First-principles data

HSE06 predicts that AgRu2(P2O7)2 (P-1) has a calculated band gap of 0.22 eV.
HSE06 gives Br2O3Sb2Zn (P-1) a calculated band gap of 3.71 eV.